Calculated properties

r2SCAN+rVV10 predicts that CaGe5(P2Se6)3 in Pc has a net magnetic moment μ of 0.00 μ_B/atom.
r2SCAN gives Sc2Mg3Ga6Al9 in R-3m a shear modulus μ of 48 GPa and an E of 120 GPa.
r2SCAN gives monoclinic CsNdW₂O₈ in C2/c, #15 a K_0 of 95 GPa.
r2SCAN with the gap of HSE06, with independent particles gives monoclinic Nd₄Cd₁₅S₂₁ in Cm, #8 an extinction coefficient k of the film at 193 nm of 1.37 and a thin-film refractive index (n) at λ = 193 nm of 2.43.